DFT results

## O-covered GaAs(110) at a coverage of 13.3 O atoms/nm², starting from the clean surface, reaction H2O(g) → O(surface) + H2(g), in-plane supercell area: 1.35 nm2
RPA@PBEsol//r2SCAN+rVV10 results
remark: r2SCAN+rVV10 missed its lab check on metals; a rebuilt layer, which a real surface needn't reach
mean reaction energy (from zero up to this coverage): -0.05 eV

## initially bare bixbyite-type Y$_2$O$_3$(111) after O → 2 Br exchange at 1.5 O sites per nm², reaction O(surface) + 2 HBr(g) → 2 Br(surface) + H2O(g), in-plane supercell area: 1.94 nm2
rev-vdW-DF2//r2SCAN+rVV10 results
remark: not checked against measurements
mean reaction energy (from zero up to this coverage): -3.45 eV
mean reaction energy (from 0.5 per nm² up to this coverage): -3.37 eV

## initially bare GaN(10-10), after replacing 4.1 N per nm² by 3 F each, reaction N(surface) + 3/2 F2(g) → 3 F(surface) + 1/2 N2(g), 0.99 nm² cell
rev-vdW-DF2//r2SCAN+rVV10 results
remark: not checked against measurements
mean reaction energy (from zero up to this coverage): -10.45 eV

## H-passivated Ge(111) slab, one H per top Ge atom, with 4.8 HCl per square nanometre adsorbed on it, reaction HCl(g) → HCl(surface, split or whole), in-plane supercell area: 1.25 nm2
r2SCAN+rVV10 results
remark: this method missed its lab check on metals; a rebuilt layer, which a real surface needn't reach
mean reaction energy (from zero up to this coverage): -0.27 eV
mean reaction energy (from 3.2 per nm² up to this coverage): -0.24 eV